Computed values

| crystal | space group | method | result |
|---|---|---|---|
| La₄Ca₃O₉ | R3, rhombohedral | r²SCAN | bandgap (r2SCAN, SOC not included) 3.85 eV |
| PbIrCsH₆ | P3m1, trigonal | r²SCAN | computed minimum direct band gap with spin-orbit coupling 2.36 eV |
| Bi₂RhCoZr₂ | Pm, monoclinic | r2SCAN shifted to the HSE06 gap | computed absorption onset energy minus bandgap 0.70 eV; direct-transition absorption onset at α = 10 × 10⁴ cm⁻¹ 1.95 eV; coefficient of direct absorption for 589 nm light 16 per μm; theoretical maximum power conversion efficiency of a 0.5 μm thick solar cell from direct absorption 15.4 % |
| ReRb₂OCl₅ | I4mm, tetragonal | HSE | computed min. direct gap 2.15 eV; computed E_gap with SO coupling 2.13 eV; computed minimum direct band gap with spin-orbit coupling 2.21 eV |
| GaHg₂AgSe₄ | I-42m, tetragonal | r2SCAN+rVV10 | crystal density 6.96 g/cm³ |
| SrNi3Pd4O12 | Im-3 | r2SCAN+U | Drude plasma energy ħΩ_p 1.51 eV; Fermi-surface rms average of v_F 1.59 ×10⁵ m/s; figure of merit ρ_0λ 44.0 ×10⁻¹⁶ Ω m²; spin polarisation of the current 60 % |
| Ti₃NTe | Cmcm, orthorhombic | r²SCAN | average atomic basin volume of titanium from Bader analysis 11.4 Å3; average atomic basin volume of nitrogen from Bader analysis 12.2 Å3; average atomic basin volume of tellurium from Bader analysis 28.8 Å3 |
| AlFe₆Ge | P-6m2, hexagonal | r²SCAN | V/N 12.2 A^3/atom |